Simulation summary

RhNbGe (space group F$\bar{4}$3m) by r2SCAN+rVV10 → density ρ 8.58 g/cm³, E$_{compound}$ − E$_{competing}$ phases 34 meV per atom, atomisation energy per atom 6.21 eV/atom
AlBe$_2$MgAgTe$_5$ (space group C2) by DD-RSH-CAM with spin-orbit coupling → theoretical band gap 2.74 eV
TiHf$_3$Pb$_4$O$_{12}$ (space group Pm) by r2SCAN → net magnetization 0.00 μB per atom
Al2TiO5 (space group C2/c) by r2SCAN → net magnetization 0.00 μB per atom